Ca2 In1 Pd1 in P4/mmm, no. 123 / LDA / DOS within ~0.2 eV of EF: 0.495 states/eV per atom / average Fermi velocity: 6.463 10⁵ m/s
Al4 Sb1 Te3 in I4/mmm, no. 139 / PBEsol / mean atomic volume: 23.9 Å³ per atom
Ag3SnSe3 in R-3, neutral Se-on-Sn antisite, 28-atom cell / vdW-DF / DOS within ~0.4 eV of EF: 0.284 states/eV per atom
Au3 Y1 in Pmmn, no. 59, Cu on the Au site (Cu_Au) (site 1 of 2), 1 in every 24 substituted / r2SCAN / DOS within ~0.4 eV of EF: 0.337 states/eV per atom